Calculated properties

We ran CHGNet 0.3.0 (machine-learned potential) on Ta4MoC5 (space group R-3m) (+1.5% biaxial strain in the (10-10) plane) and found that its energy relative to the unstrained cell is 3.514 meV/atom and its mean in-plane stress, positive in tension is 3.285 GPa.